Computed values

ReSSe, free-standing 2D crystal by GGA-PBE (remark: doubtful) → work function φ 4.33 eV
Zr3SnS8, sheet by WC (remark: doubtful) → work function φ 6.57 eV
TiS2, sheet by GGA-PBEsol → work function φ 5.74 eV
In2S4Zn, free-standing 2D crystal by PBE+D3 (remark: doubtful) → work function φ 6.58 eV
HfSe4V, free-standing 2D crystal, +1% biaxial strain in its plane by LDA → work function φ 5.56 eV
Se2V, free-standing 2D crystal by rVV10 → work function φ 5.18 eV
S4SnV, free-standing 2D crystal by LDA → work function φ 5.94 eV
S2V, free-standing 2D crystal, +0.8% biaxial strain in its plane by GGA-PBEsol (remark: doubtful: a missing or small moment may come from starting with too little spin, or none) → work function φ 5.51 eV
MoPdSe6Ti, free-standing 2D crystal, +2.4% biaxial strain in its plane by r²SCAN (remark: doubtful) → work function φ 5.64 eV
HfTaSe4, sheet by GGA-PBEsol → work function φ 4.92 eV
CdSSeSn, free-standing 2D crystal, on the lattice of SnGeSSe by AM05 (remark: doubtful) → work function φ 3.68 eV
ZrTiSe4, sheet, +0.8% biaxial strain in its plane by PBE+SOC (remark: doubtful) → work function φ 5.33 eV
NbSSe, free-standing 2D crystal, +1.5% uniaxial strain in its plane, at right angles to a shortest lattice vector by r²SCAN (remark: doubtful) → work function φ 5.82 eV
InNb2S4Se4Tl, free-standing 2D crystal by r²SCAN (remark: doubtful) → work function φ 5.83 eV
AlPSe2Te2, free-standing 2D crystal by optB88-vdW (remark: doubtful) → work function φ 5.33 eV
Nb2SSe3, free-standing 2D crystal by r²SCAN (remark: doubtful) → work function φ 5.85 eV